[rSCAN] rhombohedral Ti₂FeCoO₆ [R3] (remark: doubtful: it includes the strain energy of another functional's geometry): enthalpy of mixing ΔH_mix from the R3̄ end members TiFeO₃ and TiCoO₃ = 0.144 meV per atom